Compound  Space group  System  Theory  Result
UV$_2$O$_6$  P$\bar{3}$1m  -  LDA+U  largest spin moment on one atom 1.387 μB
AgIn3  Pm-3m  neutral In vacancy (10-fold site), 24-atom cell, In-rich  PET-OMAD-S (machine-learned potential)  formation energy 0.38 eV
RhCu$_5$  R32  (10$\bar{1}$0) facet, 3.8 Å thick layer  HSE06  computed band gap 0.00 eV
BaAl2S4  I422  (100) surface, 15.3 Å film  PBEsol  ionization potential 6.22 eV